Calculated properties

[LC-ωPBE] NaIrS2 [R-3m, no. 166]: calculated smallest direct gap = 6.191 eV
[GLLB-SC] ZnO [F-43m], +1.6% biaxial strain in the (110) plane: calculated smallest direct gap = 2.082 eV [observed: unstrained ZnO (zinc blende, F-43m): band gap = 3.27 eV]
[evGW@r2SCAN] Mg5CdZn2O8 [P4/mmm, no. 123]: calculated smallest direct gap = 5.395 eV
[vdW-DF3-opt1] Y2ScInN4 [Pmmm]: calculated smallest direct gap = 0.677 eV
[LDA] SnGe5S2Te4 [Cm, no. 8], +1% [100] uniaxial strain: calculated smallest direct gap = 0.441 eV
[HSE06] Al2B2P3Sb [R3m]: calculated smallest direct gap = 1.470 eV, hole mass (harmonic mean over directions) = 0.303 m_e
[HSE06] lonsdaleite (C) [P63/mmc]: calculated smallest direct gap = 6.346 eV [observed: C (diamond, Fd-3m): smallest direct gap = 7.3 eV (298 K)]
[HISS] CuSiBiS [R3m, no. 160]: calculated smallest direct gap = 1.480 eV
[PBEsol] GaAsO4 [I-4], on the lattice of AlAsO4: calculated smallest direct gap = 3.875 eV
[HSE06] MgSbSe2I [C2/m, no. 12], -0.8% [100] uniaxial strain: calculated smallest direct gap = 1.903 eV
[HSE06] Fr2AsCl5 [I4mm, no. 107], +1.5% biaxial strain parallel to (001), zero out-of-plane strain: calculated smallest direct gap = 4.382 eV
[HSE06+D3(BJ)] 3R-WS2 [R3m], +2.4% uniaxial strain along [1-100]: calculated smallest direct gap = 2.175 eV [observed: unstrained WS2 (3R, R3m): smallest direct gap = 2.06 eV (77 K, A exciton transition energy, exciton binding not added)]
[WC] BeIn2SnAs2P2 [C2, no. 5], P = 2 GPa: calculated smallest direct gap = 0.602 eV
[MS0] Sn3ZnO4 [Amm2, no. 38], -3% biaxial strain parallel to (001), zero out-of-plane strain: calculated smallest direct gap = 2.047 eV
[PBEsol] Ca2LaTaO6 [C2/m, no. 12], under +2.25% shear between [100] and [010]: calculated smallest direct gap = 3.618 eV
[r2SCAN+D3(BJ)-ATM+SOC] AgAlSnTe4 [I-4]: calculated smallest direct gap = 0.982 eV
[r²SCAN] Al3B2P3As2 [R3m, no. 160], -0.75% biaxial strain parallel to (0001): calculated smallest direct gap = 0.885 eV
[HSE06] SbGaF6 [R-3]: calculated smallest direct gap = 5.450 eV
[N12-SX] BeCd2S3 [P-3m1, no. 164]: calculated smallest direct gap = 1.956 eV
[PBEsol+U] BaHfAs2O8 [C2/m, no. 12], at the lattice parameters of BaTiAs2O8: calculated smallest direct gap = 4.343 eV
[optB88-vdW] Cs2MgC2O6 [R-3m, no. 166] (remark: doubtful: it relaxed to a cell whose proportions differ from the given one's by over 8%): calculated smallest direct gap = 4.109 eV
[PBEsol] Ba3Ca3Bi2SbH3 [R32], at 2 GPa: calculated smallest direct gap = 0.471 eV
[HSE06] Sr4Al6O12Te sodalite: calculated smallest direct gap = 3.830 eV
[r2SCAN0] Ti2SnPtS8 [P3m1, no. 156]: calculated smallest direct gap = 2.035 eV
[HSE06] Rh2O3(II)-type indium oxide, -1.5% [010] uniaxial strain: calculated smallest direct gap = 2.553 eV [observed: unstrained In2O3 (cubic, Ia-3): band gap = 2.8 eV]
[HSE06] BaCu2S2 [P-3m1]: calculated smallest direct gap = 2.102 eV [observed: BaCu2S2 (α, Pnma): band gap = 2.3 eV]
[HSE06] La2GeMoO8 [I-4]: calculated smallest direct gap = 4.071 eV
[r2SCAN+D3(BJ)-ATM] Ca6S5Se [C2/m, no. 12], P = 4 GPa: calculated smallest direct gap = 3.227 eV
[HSE06] antifluorite dimagnesium carbide: calculated smallest direct gap = 2.362 eV
[LDA] Sc2InGaO6 [P-3m1, no. 164], -3% [0001] uniaxial strain: calculated smallest direct gap = 2.041 eV
[r²SCAN] K2MgZnSTe2 [Cm, no. 8], at the lattice parameters of K2ZnCdSTe2: calculated smallest direct gap = 2.576 eV
[HSE06] β-magnesium silicide, +1.5% biaxial strain parallel to (110): calculated smallest direct gap = 2.272 eV, energy relative to the unstrained cell = 3.984 meV/atom, mean in-plane stress, positive in tension = 1.953 GPa [observed: unstrained Mg2Si (fluorite, Fm-3m): smallest direct gap = 2.1 eV (Γ15 to Γ1 transition, from optical spectra)]